| formula | system | functional | remark | Franck–Condon (vertical) transition level from charge 0 to -1, above Ev of a-Si3N4 [eV] | reorganisation energy released in charge state -1 after vertical charge transition from 0 [eV] | Franck–Condon (vertical) transition level from charge -1 to 0, above Ev of a-Si3N4 [eV] | reorganisation energy released in charge state 0 after vertical charge transition from -1 [eV] | ΔQ (0/-1) [amu^½ Å] |
|---|---|---|---|---|---|---|---|---|
| N interstitial near the SiO2/Si3N4 interface | 5.6 Å into the amorphous SiO2 from interface 1, bonded to 1 O + 1 Si at charge 0, bonded to 1 O + 2 Si at charge -1 | HSE06 hybrid DFT | one site in one model; this method missed its lab check; includes rebonding | 4.12 | 1.49 | 0.72 | 1.91 | 4.0 |